DFT results

When a slab model of the orthorhombic Pca21 ZrO<sub>2</sub> (011) surface (free-standing, 8 cation layers) ([001] polar axis, chlorine replacing oxygen 2 for 1, 1 O replaced per 38 Å² on each face, face polarity from the unrelaxed cut) is calculated with r2SCAN+rVV10 (remark: not checked against measurements; the film left that phase as it relaxed, and what it became depends on the search), the effective coordination number in cation layer 1 (counted from the polarization's positive face) is 5.8, the effective coordination number in cation layer 2 (counted from the polarization's positive face) is 6.8, the effective coordination number in cation layer 3 (counted from the polarization's positive face) is 6.4, the effective coordination number in cation layer 4 (counted from the polarization's positive face) is 6.4, the effective coordination number in cation layer 5 (counted from the polarization's positive face) is 6.4 and the effective coordination number in cation layer 6 (counted from the polarization's positive face) is 6.4.
When P63mc GaN containing 2.7×10²¹ cm⁻³ of Sn_Ga substitutional defects (6.25% of Ga sites) (neutral dopants on a regular lattice, r2SCAN cell of the dopant-free crystal, SOC off) is calculated with HSE06 on r2SCAN geometries (remark: this method missed its lab check), the rise of the absorption edge (undoped host with as many electrons in rigid bands) is 2.235 eV, the optical effective mass (undoped host with as many electrons in rigid bands) is 0.613 m_e and the unscreened plasma energy (undoped host with as many electrons in rigid bands) is 2.49 eV.